Simulation summary

HSE06-D3(BJ)//r2SCAN+rVV10 predicts that ethanethiol adsorbed on methylated amorphous SiO2 with 2.8 Si-CH3/nm² and 1.4 OH/nm² (model of SiOCH) (1.45 nm² supercell) (remark: not checked against measurements; one patch of a glass that a learned potential made; the slab may have a lower form) has a molecular adsorption energy, E(surface + molecule) − E(surface) − E(molecule) of -0.71 eV.